Simulation summary

## CaZr2Pd9 (P4/mmm)
DFT (r2SCAN) results
interband ε2 (3 eV): 15
interband ε2 (5 eV): 8.0